First-principles data

B1 SeSr; r²SCAN+rVV10; electrons per atom (filled shells, Se 4p): 5.5; band centre from the valence band top (filled shells, Se 4p): -1.19 eV